Simulation summary

Mo(CO)6 adsorbed on Mo(111) by detailed balance with unit sticking on rev-vdW-DF2 (remark: this method missed its lab check on binding energies) -> log10 of the desorption rate constant in s⁻¹ (200 °C) -27.4, log10 of the desorption rate constant in s⁻¹ (300 °C) -19.1, log10 of the desorption rate constant in s⁻¹ (400 °C) -13.3